According to DFT (PBEsol), phosphorus at the oxygen position (site 2 of 3) in CsLi2H3O3 (P21/m) (4.17% P) (remark: doubtful: it relaxed to a cell whose proportions differ from the given one's by over 8%) has a calculated max. energy gap near EF of 2.675 eV and a calculated highest occupied to lowest unoccupied eigenvalue gap of 0.376 eV. At the DFT-LDA level, In substituting for Hg in HgAlSCl (P3m1) (1 in 9) shows a calculated max. energy gap near EF of 1.252 eV and a calculated highest occupied to lowest unoccupied eigenvalue gap of 0.000 eV.